Cs2NbBr2I4 in I4/mmm, neutral Cs vacancy, 36-atom cell, from the pure elements by r2SCAN meta-GGA → defect formation enthalpy ΔH$_f$ 3.18 eV
monoclinic Co3 Ir3 Mo2 in Pm, neutral Ir-on-Co antisite defect (Ir$_\text{Co}$) (site 1 of 3), 32-atom cell, from the pure elements by DFT (PBEsol) → defect formation enthalpy ΔH$_f$ -0.31 eV
orthorhombic C2 Ir1 Ta4 in Cmcm, neutral Ta vacancy (V$_\text{Ta}$) (4-fold site), 42-atom cell, from the pure elements by HSE06 hybrid DFT (remark: doubtful: it includes the strain energy of another functional's geometry) → defect formation enthalpy ΔH$_f$ 5.24 eV
cubic H16 Mg7 Ti1 in Fm-3m, neutral Mg vacancy (V$_\text{Mg}$) (site 2 of 2), 24-atom cell, from the pure elements by rMS-RPBEl → defect formation enthalpy ΔH$_f$ 2.00 eV
monoclinic O4 Rb2 Zn3 in C2/c, neutral Rb vacancy (V$_\text{Rb}$), 36-atom cell, from the pure elements by DFT (PBEsol) → defect formation enthalpy ΔH$_f$ 2.75 eV
Co2PdNi6 in C2/m, neutral Co-on-Pd antisite, 36-atom cell, from the pure elements by DFT (PBEsol) → defect formation enthalpy ΔH$_f$ -0.12 eV
tetragonal Al2 Ga1 In2 N5 in I-4m2, neutral N vacancy (V$_\text{N}$) (next to 2 Al and 2 In), 50-atom cell, from the pure elements by DFT (PBEsol) → defect formation enthalpy ΔH$_f$ 2.92 eV
monoclinic Al1 In3 Sb4 in Pm, neutral In-on-Al antisite defect (In$_\text{Al}$), 32-atom cell, from the pure elements by PET-OMat-S+D3(BJ) (machine-learned potential) → defect formation enthalpy ΔH$_f$ -0.02 eV
tetragonal Al1 Ta1 Y1 in P4/nmm, neutral Ta-on-Al antisite defect (Ta$_\text{Al}$), 24-atom cell, from the pure elements by r2SCAN+SOC → defect formation enthalpy ΔH$_f$ 2.21 eV
tetragonal Sn3 Yb5 in I4/mcm, neutral C in an interstitial position (C$_\text{i}$), 32-atom cell, Sn-rich by r2SCAN meta-GGA (remark: doubtful) → defect formation enthalpy ΔH$_f$ 0.68 eV
cubic F6 Hg2 O1 Zn2 in Fd-3m, neutral O vacancy (V$_\text{O}$), 44-atom cell, from the pure elements by r2SCAN+D4 → defect formation enthalpy ΔH$_f$ 2.13 eV
rhombohedral Cu1 La2 Si1 in R3m, neutral Si self-interstitial (Si$_\text{i}$), 32-atom cell, from the pure elements by HSE06 hybrid DFT (remark: doubtful: it includes the strain energy of another functional's geometry) → defect formation enthalpy ΔH$_f$ -1.04 eV
PtNi3Si2 in P4mm, neutral Ni vacancy (13-fold site), 24-atom cell, from the pure elements by MACE-MPA-0 (machine-learned potential) → defect formation enthalpy ΔH$_f$ 1.06 eV
tetragonal Ca2 Cu4 P5 Pd2 in I4/mmm, neutral Pd vacancy (V$_\text{Pd}$), 26-atom cell, from the pure elements by DFT (PBEsol) → defect formation enthalpy ΔH$_f$ 0.94 eV
orthorhombic Se8 V1 W3 in Pmm2, neutral W vacancy (Vac$_\text{W}$) (site 1 of 3), 24-atom cell, from the pure elements by r2SCAN+D3(BJ) → defect formation enthalpy ΔH$_f$ 3.68 eV
hexagonal C2 In1 Se1 Zr4 in P-6m2, neutral In vacancy (V$_\text{In}$), 32-atom cell, from the pure elements by TM (remark: doubtful: it includes the strain energy of another functional's geometry) → defect formation enthalpy ΔH$_f$ 3.14 eV